DFT results

We ran r2SCAN+U on monoclinic hafnium(IV) oxide [P2_1/c] (spin polarization neglected) and found that its density is 10.10 g/cm³. Experimentally, HfO2 (monoclinic, baddeleyite type, P21/c) has a density of 10.108 g/cm³ (298 K, X-ray density).
We ran r2SCAN on LiMn2O3 [Immm] and found that its largest atomic moment is 3.79 μB, its magnetisation is 0.00 T, its size of the spin polarisation at Fermi level is 0.0 % and its lead of parallel spins over the best other order is -35 meV per magnetic atom.
We ran r2SCAN on Co2Ga2Pa [I4/mmm] and found that its density is 10.15 g/cm³, its energy above competing phases is 146 meV/atom, its cohesive energy is 4.58 eV/atom and its states at Fermi level is 0.90 per eV per atom.
We ran HSE06 on Ga11Ge7Hg7P25 [P1] and found that its theoretical band gap is 1.42 eV.
We ran r2SCAN on NiScSi2Y [C2/m] and found that its net magnetic moment is 0.12 μB per atom.
When O6Pb2SbY [C2/c] is calculated with PBE, the theoretical least direct gap is 2.78 eV.
When AsClV2 [R-3m] is calculated with r2SCAN, the volume is 18.7 Å³ per atom.
We ran r2SCAN on BCaCoMn3 [P6/mmm] and found that its largest atomic moment is 3.07 μB, its magnetisation is 1.47 T, its size of the spin polarisation at Fermi level is 13 % and its lead of parallel spins over the best other order is 60 meV per magnetic atom.
When B1 barium monosulfide is calculated with r2SCAN+rVV10, the density is 4.31 g/cm³, the energy above competing phases is -327 meV/atom and the cohesive energy is 5.10 eV/atom. Experiment gives it a density of 4.25 g/cm³ and a cohesive energy of 218 kcal/mol, or 4.73 eV per atom.
When CuNb3S6 [Cmc21] (no spin) is calculated with r2SCAN+rVV10, the formation energy is -1.17 eV per atom.
We ran r2SCAN on AlGeMn2Rh4 [P4/mmm] and found that its volume is 13.6 Å³ per atom.
When double perovskite Ba2LiO6Os is calculated with r2SCAN, the energy given off on taking up CO2 is 1.24 eV per molecule and the mass that the first step takes up as CO2 is 18.6 %.
When AlI7Te [Pc] is calculated with r2SCAN+D4, the density is 4.14 g/cm³ and the energy above competing phases is -10 meV/atom.
When F3HMn2 [P-42_1m] is calculated with r2SCAN+U, the theoretical band gap is 3.17 eV.
When FeGa3 [P42/mnm] is calculated with r2SCAN, the density is 7.08 g/cm³, the energy above competing phases is -18 meV/atom and the cohesive energy is 3.40 eV/atom.
We ran r2SCAN on Be2Ge2O7Sr [Pmn2_1] and found that its density is 4.41 g/cm³, its energy above competing phases is 7 meV/atom and its cohesive energy is 5.59 eV/atom.